* LiAuCu (space group Imma, no. 74), Al incorporated on the Li sublattice, dopant: Al, 8.33%: AM05 density of states within about 0.4 eV of the Fermi level 0.299 states/eV per atom
* diamond cubic elemental tin, (110) surface, slab thickness 9.4 Å, H-passivated: PET-OMat-S (machine-learned potential) surface energy relative to the bulk and H2 molecules 0.410 J/m²